Calculated properties

Q: What does DFT-r2SCAN give for Ag_Zn in zinc-blende ZnS [F-43m]?
A: The E(1+/0) - E_VBM is -0.01 eV and the E(0/1−) - E_VBM is 0.40 eV.
Experimentally, ZnS (phase not stated) has a defect level above the valence band of 0.8 eV (for Ag, acceptor, approximate).

Task: estimate the PBE0 result for Sc_Hf in ordered Hf0.5Zr0.5O2 [Pc] (atomically ordered alloy).
Answer: E(0/1−) - E_VBM 1.10 eV

Task: estimate the r²SCAN with HSE06 band edges result for S_As in PtSi3As2 [P1] (at (0.94, 0.56, 0.59), Wyckoff 1a) (remark: further charges may be stable).
Answer: E(1+/0) - E_VBM 0.75 eV and E_CBM - E(1+/0) 0.01 eV

Task: estimate the r²SCAN with HSE06 band edges result for O_P in AlGeP [P3m1] (Wyckoff 1c, x = 2/3, y = 1/3, z = 0.41).
Answer: E(0/1−) - E_VBM 0.47 eV and E_CBM - E(0/1−) 0.82 eV

Q: What does DFT-HSE06 give for Al on Be's site in Zn3BeSe4 [I-42m]?
A: The E(1+/0) - E_VBM is 2.95 eV and the E_CBM - E(1+/0) is 0.03 eV.

Task: estimate the DFT-HSE06 result for Ni_Pt in cooperite (PtS).
Answer: E(0/1−) - E_VBM 1.29 eV and E_CBM - E(0/1−) 0.37 eV

Q: What does r²SCAN with HSE06 band edges give for N_O in zircon-type BiVO4?
A: The E(1+/0) - E_VBM is 0.72 eV, the E_CBM - E(1+/0) is 3.02 eV, the E(0/1−) - E_VBM is 1.18 eV and the E_CBM - E(0/1−) is 2.56 eV.

Q: What does DFT-HSE06 give for Ga_Ge in GeSe2 [Fdd2] (at (0, 0, 0), Wyckoff 8a) (remark: further charges may be stable)?
A: The E(0/1−) - E_VBM is 0.56 eV and the E_CBM - E(0/1−) is 1.93 eV.

Task: estimate the DFT-HSE06 result for Si_N in c-Hf3N4 (remark: further charges may be stable).
Answer: E(3+/1+) - E_VBM 1.08 eV, E_CBM - E(3+/1+) 0.87 eV, E(1+/1−) - E_VBM 1.43 eV and E_CBM - E(1+/1−) 0.52 eV

Task: estimate the r²SCAN+rVV10 with HSE06 band edges result for Gd on Mg's site in Mg2TeSe [P3m1] (site 1a at 0 0 0) (remark: further charges may be stable; 4f levels left out).
Answer: E(1+/0) - E_VBM 2.44 eV and E_CBM - E(1+/0) 0.22 eV

Q: What does DFT-HSE06 give for interstitial H in Pb4ZrTi3O12 [I4mm]?
A: The E(1+/0) - E_VBM is 2.96 eV, the E_CBM - E(1+/0) is 0.37 eV, the E(0/1−) - E_VBM is 3.11 eV and the E_CBM - E(0/1−) is 0.22 eV.

Task: estimate the DFT-r2SCAN result for the (Ga_Zr–Mg_Zr) defect complex in monoclinic ZrO2 [P21/c] (remark: the host may rearrange around Ga_Zr–Mg_Zr(0); the host may rearrange around Ga_Zr–Mg_Zr(-1)).
Answer: E(0/1−) - E_VBM 0.27 eV

Task: estimate the r²SCAN with HSE06 band edges result for H_i in ErMoO4F [P21/c] (remark: 4f levels left out).
Answer: E(1+/0) - E_VBM 3.81 eV and E_CBM - E(1+/0) 1.43 eV

Task: estimate the DFT-HSE06 result for Mn_Cu in delafossite CuAlO2 [R-3m].
Answer: E(1+/0) - E_VBM 1.91 eV and E_CBM - E(1+/0) 1.57 eV

Task: estimate the DFT-HSE06 result for S_Bi in lanthanum bismuth sulfide La4Bi2S9 [Pnma] (4c lattice site at (0.06, 0.25, 0.57) in reduced coordinates).
Answer: E(1+/1−) - E_VBM 0.71 eV and E_CBM - E(1+/1−) 0.99 eV

Q: What does DFT-HSE06 give for interstitial Li in PtF4 [Fdd2]?
A: The E(1+/0) - E_VBM is 2.33 eV and the E_CBM - E(1+/0) is 1.10 eV.